Computed values

Calculations on the gas-phase dissociative ionization e⁻ + GeH2(NH3) → GeH2⁺ (as loosely held pieces) + NH3 + 2 e⁻ with ωB97M-V//ωB97X-D3(BJ) (remark: not checked against measurements) yield a minimum energy thermochemically required for the reaction at 0 K of 9.62 eV.
Calculations on the gas-phase ion-pair formation e⁻ + AlEtCl2 → AlEtCl⁺ + Cl⁻ + e⁻ with B2GP-PLYP-D3(BJ)//ωB97X-D3(BJ) (remark: not checked against measurements) yield a minimum energy thermochemically required for the reaction at 0 K of 8.34 eV.
Calculations on the gas-phase dissociative electron attachment e⁻ + AlH(SiMe3) → Al(SiMe3)⁻ + H with CCSD(T)//ωB97X-D3(BJ) (remark: not checked against measurements) yield a minimum energy thermochemically required for the reaction at 0 K of 1.66 eV.
With r2SCAN-D4//ωB97X-D3(BJ), we obtain for the gas-phase dissociative ionization e⁻ + InMe2(OSiH3) → InMe2 + SiH3O⁺ (rearranged) + 2 e⁻ (remark: not checked against measurements) a minimum energy thermochemically required for the reaction at 0 K of 10.48 eV.
With PBE0-D3(BJ)//ωB97X-D3(BJ), we obtain for the gas-phase dissociative electron attachment e⁻ + SiMe3(dmp) → SiMe2(dmp) + CH3⁻ (dmp: 3-dimethylaminopropyl) (remark: not checked against measurements) a minimum energy thermochemically required for the reaction at 0 K of 3.81 eV.
With ωB97M-V//ωB97X-D3(BJ), we obtain for dissociative electron attachment to gas-phase TiClBr yielding Br⁻ and TiCl (remark: not checked against measurements) a minimum energy thermochemically required for the reaction at 0 K of 1.06 eV.
With PBE0-D3(BJ)//ωB97X-D3(BJ), we obtain for the gas-phase dissociative ionization e⁻ + SiMe(NC4H8) → Si(NC4H8) + CH3⁺ + 2 e⁻ (ligand: pyrrolidino) (remark: not checked against measurements) a minimum energy thermochemically required for the reaction at 0 K of 12.99 eV.
Calculations on the formation of the SeF₅⁺/F⁻ ion pair in electron collisions with free SeF₆ molecules with B2GP-PLYP-D3(BJ)//ωB97X-D3(BJ) (remark: not checked against measurements) yield a minimum energy thermochemically required for the reaction at 0 K of 11.09 eV.
With ωB97M-V//ωB97X-D3(BJ), we obtain for the gas-phase dissociative electron attachment e⁻ + TiHCl → TiCl⁻ + H (remark: not checked against measurements) a minimum energy thermochemically required for the reaction at 0 K of 1.68 eV.
With ωB97M-V//ωB97X-D3(BJ), we obtain for the gas-phase dissociative electron attachment e⁻ + Zr(NMe2)2(OH) → Zr(NMe2)2 + OH⁻ (remark: not checked against measurements; a ground state's spin is unsure; spin-contaminated) a minimum energy thermochemically required for the reaction at 0 K of 3.89 eV.
With CCSD(T)//ωB97X-D3(BJ), we obtain for dissociative ionization of gaseous GaH(OH) to GaH⁺ + OH + 2e⁻ by electron impact (remark: not checked against measurements) a minimum energy thermochemically required for the reaction at 0 K of 11.41 eV.
Calculations on the gas-phase dissociative ionization e⁻ + CHF2CF2 → C2HF3⁺ + F + 2 e⁻ (parent molecule: 1,1,2,2-tetrafluoroethyl radical) with ωB97M-V//ωB97X-D3(BJ) (remark: not checked against measurements) yield a minimum energy thermochemically required for the reaction at 0 K of 12.35 eV.
With ωB97M-V//ωB97X-D3(BJ), we obtain for the gas-phase dissociative ionization e⁻ + Ru(acac)(cod) → Ru(acac)⁺ + cod + 2 e⁻ (acac: acetylacetonato, cod: 1,5-cyclooctadiene) (remark: not checked against measurements) a minimum energy thermochemically required for the reaction at 0 K of 10.22 eV.
With PBE0-D3(BJ)//ωB97X-D3(BJ), we obtain for the gas-phase electron-impact dissociative ionization e + Ir(O)H → IrO⁺ + H + 2e (remark: not checked against measurements) a minimum energy thermochemically required for the reaction at 0 K of 12.28 eV.
Calculations on the reaction CoOF₂(g) + e⁻ → CoOF⁻(g) + F(g) with B2GP-PLYP-D3(BJ)//ωB97X-D3(BJ) (remark: not checked against measurements) yield a minimum energy thermochemically required for the reaction at 0 K of 0.74 eV.
With B2GP-PLYP-D3(BJ)//ωB97X-D3(BJ), we obtain for the gas-phase dissociative electron attachment e⁻ + CuMe → Cu⁻ + CH3 (remark: not checked against measurements) a minimum energy thermochemically required for the reaction at 0 K of 1.32 eV.